DFT results

trigonal GaBP2 (space group #156), neutral gallium vacancy (site 2 of 2), 32-atom cell, from the pure elements
functional: DFT-PBEsol
remark: doubtful
defect formation energy: 1.4 eV

cubic Ti6CSb2(111) surface (space group #225), 14.3 Å film
functional: DFT-PBEsol
surface energy: 1.5 J/m²

Sc2ZrN3, (001) surface slab, about 10 Å thick ({110} on the underlying cubic axes), with In for the outermost Sc
functional: hybrid DFT (HSE06)
remark: doubtful
work function: 4.5 eV

orthorhombic WMo (space group #38), neutral molybdenum vacancy (site 1 of 3), 36-atom cell
functional: hybrid DFT (HSE06)
remark: doubtful
density of states within about 0.4 eV of the Fermi level: 0.409 states/eV per atom

orthorhombic Ni4Cu3Al (space group #25), neutral nickel-on-aluminum antisite, 32-atom cell
functional: DFT (r2SCAN)
mean outward shift of the defect site's first shell of neighbours: -0.015 Å
largest shift of a host atom: 0.108 Å

tetragonal MoRu4Al3 (space group #139), neutral molybdenum vacancy, 32-atom cell
functional: DFT-PBEsol
remark: doubtful
density of states within about 0.4 eV of the Fermi level: 0.666 states/eV per atom

Mg2CuGa8 (space group Cmmm), Al substituting for Ga (site 2 of 3), 1 in 24
functional: DFT (r2SCAN)
lattice constant a: 5.871 Å
lattice constant b: 5.988 Å
lattice constant c: 10.81 Å
mean distance from the doped site to its 12 nearest neighbours: 2.908 Å
change in volume per atom: -0.240 %

cubic Y2RuNi(110) surface (space group #225), 9.5 Å film
functional: DFT (r2SCAN)
surface energy: 1.5 J/m²

tetragonal Pd4Cu (space group #139), nickel-for-copper substitution, 1 in 5
functional: DFT-PBEsol
spin polarisation near the Fermi level: -12.58 %
net spin moment of the cell: 4.563 μB
largest spin moment on one atom: 0.872 μB

tetragonal Nb2RhCo(110) surface (space group #123), 5.9 Å film
functional: r2SCAN+rVV10
calculated band gap: 0.0 eV

Cd3HgZn4S8 (space group Pm), neutral Cd vacancy (site 1 of 3), 32-atom cell, from the pure elements
functional: PBEsol+D3
defect formation energy: 3.6 eV

cubic Cr6AlGe (space group #200)
functional: DFT-PBEsol
calculated band gap: 0.0 eV

CuAlSe2 (space group R3m), Pb substituting for Al, 1 in 7
functional: DFT-PBEsol
density of states within about 0.4 eV of the Fermi level: 0.178 states/eV per atom

tetragonal Ba5Au2O8 (space group #139), cobalt-for-gold substitution, 1 in 4
functional: hybrid DFT (HSE06)
remark: doubtful: it includes the strain energy of another functional's geometry
substitution energy: -2.1 eV

AlB2-type HfB2 (space group P6/mmm), Ir substituting for Hf, 1 in 8
functional: DFT (r2SCAN)
density of states within about 0.4 eV of the Fermi level: 0.189 states/eV per atom

KAgOsCl6 (space group P312)
functional: DFT (LDA)
remark: doubtful: it relaxed to a cell whose proportions differ from the given one's by over 8%
largest spin moment on one atom: 1.202 μB

tetragonal Fr2MgF4 (space group #139)
functional: DFT-PBEsol
bulk modulus: 31 GPa

Ga-III(100) surface (space group #139), 11.2 Å film
functional: OFR2
remark: doubtful
density of states within about 0.2 eV of the Fermi level: 0.454 states/eV per atom

scheelite LuNbO4 (space group #88)
functional: MACE-MPA-0 (machine-learned potential)
energy of formation: -3.3 eV per atom

monoclinic Pt2AuAg8(001) surface (space group #12), 6.1 Å film
functional: DFT-PBEsol
density of states within about 0.2 eV of the Fermi level: 0.311 states/eV per atom

Hf2NiZnN (space group P4/nmm), (100) surface, 11.9 Å film
functional: DFT-PBEsol
surface energy: 1.8 J/m²

monoclinic RuZn3Cd3 (space group #12)
functional: WC
density of states within about 0.4 eV of the Fermi level: 0.392 states/eV per atom

tetragonal MgAg2TiS4 (space group #82)
functional: DFT (LDA)
hole mass (harmonic mean over directions): 1.061 m_e

rhombohedral BaCu2In(11-20) surface (space group #166), 9.0 Å film
functional: r2SCAN+SOC
work function: 3.2 eV